First-principles data

CoSn2 in C2/m, (110) surface by r²SCAN => surface energy per unit area 0.99 J/m2
CaAl2O4 (monocalcium aluminate) in P21, (10-1) face, against: SiC by r²SCAN => E_vac − E_VBM (semilocal DFT) 7.72 eV, semi-local DFT electron affinity (EA) 2.73 eV
ordered Zr0.9375Ti0.0625Si in Cm by r²SCAN => volume per atom 17.5 Å³ per atom
ThTaN3 in Pnma, V_Ta⁰ center by r²SCAN => change in total supercell magnetisation on introducing a vacancy 1 μB
K8Ag8Bi7ScCl40 in P-1, (10-1) face by r²SCAN => surface energy per unit area 0.13 J/m2
UPtGa in P-62m by r²SCAN => formation energy per atom -0.85 eV atom⁻¹
Sc2BiTe in Pbcm, (210) face by r2SCAN+rVV10 => surface energy per unit area 0.92 J/m2
Ta2Cr2C3 in R-3m, (10-17) face by r²SCAN (remark: on (10−17), O next to Ta, H to C) => DFT-r2SCAN energy of side-by-side H2O dissociation products -0.91 eV
Y3P2S in Immm by r²SCAN => net magnetic moment μ 0.00 μB per atom
stannite-type Cu2FeGeSe4 by r²SCAN => largest atom-resolved magnetic moment 3.28 μB, saturation magnetization 0.00 T, ferromagnetic stabilization energy relative to the lowest competing magnetic order -19 meV per magnetic atom
Nb3Zn2N in P4132 by r²SCAN => volume per atom 14.2 Å³ per atom
Mg2Pt2Ga in Immm by r²SCAN => net magnetic moment μ 0.00 μB per atom